Simulation summary

With HSE06 hybrid DFT, we obtain for the P diffusion hop via O-Ge-O, with Ge on the Si⁴⁺ site, in SiO2/Si(001) interface model A (around site 32, ∠Si-O-Si = 167° and 165°) an E_final − E_initial for the jump of -0.245 eV and a migration barrier height ΔEm of 0.601 eV. Calculations on O hopping along O-Ge(for Si⁴⁺)-CH2(for O) in amorphous SiO2 with an oxygen vacancy (around 125: Si-O-Si 158° and 127°) at -1.0% strain with HSE06 (CP2K, on relaxed structures, test path: True) yield an E_final − E_initial for the jump of -2.99 eV and a migration barrier height ΔEm of 1.02 eV. Calculations on Ge hopping along O-Ge(for Si⁴⁺)-O in amorphous SiO2, model E (around 32: Si-O-Si 120° and 133°) at +1.5% strain with PET-MAD (a learned potential) yield an E_final − E_initial for the jump of 0.340 eV and a migration barrier height ΔEm of 0.635 eV. With HSE06 (VASP, on relaxed structures), we obtain for Si hopping along O-Si⁴⁺-O in amorphous SiO2, model E (around 32: Si-O-Si 120° and 133°) at +2.0% strain an E_final − E_initial for the jump of 0.334 eV and a migration barrier height ΔEm of 1.21 eV. With PET-MAD (a learned potential), we obtain for nitrogen diffusing by the O-Si⁴⁺-O route where SiO2 meets the Si(111) substrate (interface model A, around site 36, Si-O-Si bridging angles 159° and 132°) an E_final − E_initial for the jump of 0.453 eV and a migration barrier height ΔEm of 1.20 eV. With PET-MAD (a learned potential), we obtain for Ga migration along O-Sc-O (Sc substituting for Si⁴⁺) at the Si(110)/SiO2 interface (model C, around site 27, Si-O-Si angles 142° and 133°) an E_final − E_initial for the jump of -3.00 eV and a migration barrier height ΔEm of 0.444 eV. With HSE06 (CP2K, on relaxed structures, test path: True), we obtain for Si hopping along C(for Si³⁺)-O-Si⁴⁺ at a Si(001)/SiO2 interface, model B (across 1: Si-O-Si 123°) at -2.0% strain an E_final − E_initial for the jump of 1.90 eV and a migration barrier height ΔEm of 2.97 eV. With PET-MAD (a learned potential), we obtain for S hopping along Sn(for Si¹⁺)-Se(for O)-Ge(for Si⁴⁺) at a Si(111)/SiO2 interface, model C (across 30: Si-O-Si 144°) an E_final − E_initial for the jump of 0.100 eV and a migration barrier height ΔEm of 0.985 eV. With PET-MAD (a learned potential), we obtain for As hopping along Si⁰-Ge(for Si²⁺)-O at a Si(110)/SiO2 interface, model A (entry 40: Si-Si 2.33 Å, Si-O-Si 145°) with charge +1 an E_final − E_initial for the jump of 0.455 eV and a migration barrier height ΔEm of 1.32 eV. Calculations on the S jump along Si(0)-Si(II)-O in model B of the Si(001)–SiO2 interface with a strain of +1.0% and a net charge of +1 (entry no. 30, Si-Si distance 2.37 Å, Si-O-Si angle 143°) with PET-MAD (a learned potential) yield an E_final − E_initial for the jump of 2.28 eV and a migration barrier height ΔEm of 3.15 eV. With PET-MAD (a learned potential), we obtain for phosphorus diffusing by the O-Si⁴⁺-O route where SiO2 meets the Si(111) substrate (interface model A, around site 40, Si-O-Si bridging angles 162° and 120°) an E_final − E_initial for the jump of -0.505 eV and a migration barrier height ΔEm of 0.842 eV. With PET-MAD (a learned potential), we obtain for zinc diffusion via Si⁰–Si²⁺–O in Si(001)/SiO2 interface model A (entry 10, d(Si–Si) = 2.37 Å, ∠Si–O–Si = 138°) an E_final − E_initial for the jump of 0.491 eV and a migration barrier height ΔEm of 1.06 eV. With r2SCAN (VASP, relaxed, arrangements: 3, test path: True), we obtain for oxygen diffusion via Si⁰–Si²⁺–O at the +5.0% strained Si(001)/SiO2 interface (model B, entry 32, d(Si–Si) = 2.38 Å, ∠Si–O–Si = 143°) an E_final − E_initial for the jump of 5.14 eV and a migration barrier height ΔEm of 5.14 eV. With PET-MAD (a learned potential), we obtain for C hopping along NH(for O)-Si⁴⁺-O at a Si(001)/SiO2 interface, model A (around 5: Si-O-Si 131° and 146°) an E_final − E_initial for the jump of 0.670 eV and a migration barrier height ΔEm of 1.43 eV. Calculations on the C hop via O-Si⁴⁺-O (Si(001)/SiO2 interface, model A, around site 31, ∠Si-O-Si 161°/148°, strain +4.5%) with PET-MAD (a learned potential) yield an E_final − E_initial for the jump of -0.760 eV and a migration barrier height ΔEm of 1.43 eV. Calculations on Tl migration along O-Y-O (Y substituting for Si⁴⁺) at the Si(110)/SiO2 interface (model C, around site 3, Si-O-Si angles 123° and 161°) with PET-MAD (a learned potential) yield an E_final − E_initial for the jump of 2.10 eV and a migration barrier height ΔEm of 2.62 eV.